DFT results

beta-silicon nitride, N(i), charge +2, spin 1/2, about Cs symmetry, nucleus: N with 3 Si at 1.67 to 1.74 Å, 2.57 Å from the atom with the most spin; DD-PBE0 on HSE06 geometries; isotropic part of the nitrogen-14 hyperfine tensor: 10.7 MHz; dipolar hyperfine coupling T of ¹⁴N (A∥ = A_iso + 2T): 4.24 MHz; quadrupolar coupling constant C_Q for nitrogen-14: -1.66 MHz; local spin population from Voronoi analysis: 0.073 electrons